Compound & Symmetry & System & measured & Theory & Result \\
\hline
Sr3Bi2O4Te2 & R-3m & - & - & r2SCAN+D3(BJ) & density 6.962 g/cm³; mean distance to the nearest neighbour 2.685 Å; lattice constant a 3.837 Å; lattice constant c 56.13 Å; mean distance from the O site to its 6 nearest neighbours 2.635 Å \\
Sr5AsP7 & Cm & - & - & r2SCAN & density 3.550 g/cm³; mean distance to the nearest neighbour 2.528 Å; lattice constant a 7.291 Å; lattice constant b 12.49 Å; lattice constant c 7.883 Å; β of the conventional cell 108.1 ° \\
AuNi5Sn2 & I4/mmm & - & - & r2SCAN & density 11.13 g/cm³; mean distance to the nearest neighbour 2.650 Å; lattice constant a 5.483 Å; lattice constant c 7.225 Å; mean distance from the Au site to its 12 nearest neighbours 2.680 Å \\
In2SeBr4 & I4/mmm & - & - & HSE06 & density 4.104 g/cm³; mean distance to the nearest neighbour 2.846 Å; lattice constant a 7.629 Å; lattice constant c 8.736 Å; mean distance from Br to its nearest neighbour 2.595 Å \\
Pb2HfZrO6 & P1 & - & - & PBEsol & density 9.102 g/cm³; mean distance to the nearest neighbour 2.114 Å; lattice constant a 4.120 Å; lattice constant b 5.842 Å; lattice constant c 5.914 Å; mean distance from Zr to its 6 nearest neighbours 2.100 Å \\
TiN & P63/mmc & from an initial WZ structure & TiN (Fm-3m): density 5.43 g/cm³ (theoretical density) & r2SCAN & density 4.618 g/cm³; mean distance to the nearest neighbour 2.016 Å; lattice constant a 3.492 Å; lattice constant c 4.214 Å; shortest distance from Ti to another atom 2.016 Å \\
NbPt2Cu & P4/mmm & - & - & r2SCAN & density 15.13 g/cm³; mean distance to the nearest neighbour 2.758 Å; lattice constant a 3.943 Å; lattice constant c 3.859 Å; mean distance from the Pt site to its 12 nearest neighbours 2.768 Å \\
V2W2C3 & Imm2 & - & - & r2SCAN & density 11.23 g/cm³; mean distance to the nearest neighbour 2.034 Å; lattice constant a 4.208 Å; lattice constant b 4.247 Å; lattice constant c 8.369 Å; mean distance from the V site to its first shell of neighbours 2.082 Å \\